{"formula": "Ba3RhAu2", "sg": "No. 62", "xc": "DFT-r2SCAN", "plasma frequency [eV]": 1.51, "rms Fermi velocity [×10⁵ m/s]": 2.26, "resistivity times mean free path [×10⁻¹⁶ Ω m²]": 52.3, "lowest plasma frequency [eV]": 1.48, "highest plasma frequency [eV]": 1.56, "resistivity times mean free path along best axis [×10⁻¹⁶ Ω m²]": 51.5}